Computed values

formula; case; functional; remark; result
bare amorphous HfO₂ substrate; butanethiol adsorbed, 1.19 nm² supercell; transition-state theory on ωB97M-V//r²SCAN+rVV10; "not checked against measurements; one patch of a glass that a learned potential made"; "Ea(molecular desorption, 250 °C) in the Arrhenius rate law 1.58 eV; log10(k_des/s⁻¹) for molecular desorption at 150 °C -0.5; log10(k_des/s⁻¹) for molecular desorption at 250 °C 3.1; log10(k_des/s⁻¹) for molecular desorption at 350 °C 5.5; log10(k_des/s⁻¹) for molecular desorption at 450 °C 7.2"
hydroxylated monoclinic ZrO2(-111), with 4.5 bridging OH per nm²; "H2O adsorbed on a full inhibitor layer of butanethiol (bound by BuSH + OH* → C4H9S* + H2O; 3.0 per nm²), 1.33 nm² cell"; transition-state theory on r²SCAN+rVV10; this method missed its lab check on layers' densities and losses; "Ea(molecular desorption, 250 °C) in the Arrhenius rate law 0.83 eV; log10 of the pre-exponential factor for molecular desorption in s⁻¹ at 250 °C 16.3; log10(k_des/s⁻¹) for molecular desorption at 150 °C 6.4; log10(k_des/s⁻¹) for molecular desorption at 250 °C 8.3; log10(k_des/s⁻¹) for molecular desorption at 350 °C 9.6; log10(k_des/s⁻¹) for molecular desorption at 450 °C 10.5"
amorphous Si3N4 with 4.3 NH2 and 4.3 NH per nm²; "Mo(C6H6)2 adsorbed on a full inhibitor layer of acetic acid (bound by AcOH + NH2* → C2H3O2* + NH3; 4.3 per nm²), 1.16 nm² cell"; transition-state theory on rev-vdW-DF2//r²SCAN+rVV10; "not checked against measurements; a structure isn't fully relaxed; one patch of a glass that a learned potential made; the slab has a lower form; with estimated vibrations"; "Ea(molecular desorption, 250 °C) in the Arrhenius rate law 0.52 eV; log10(k_des/s⁻¹) for molecular desorption at 150 °C 10.2; log10(k_des/s⁻¹) for molecular desorption at 250 °C 11.4; log10(k_des/s⁻¹) for molecular desorption at 350 °C 12.2"
a-TiO₂ with a surface OH coverage of 4.1 per nm²; (cyclopentadienyl)trimethoxohafnium adsorbed, 1.46 nm² supercell; transition-state theory on rev-vdW-DF2//r²SCAN+rVV10; "not checked against measurements; one patch of a glass that a learned potential made"; "Ea(molecular desorption, 250 °C) in the Arrhenius rate law 1.73 eV; log10(k_des/s⁻¹) for molecular desorption at 150 °C 3.3; log10(k_des/s⁻¹) for molecular desorption at 250 °C 7.2; log10(k_des/s⁻¹) for molecular desorption at 350 °C 9.9; log10(k_des/s⁻¹) for molecular desorption at 450 °C 11.8"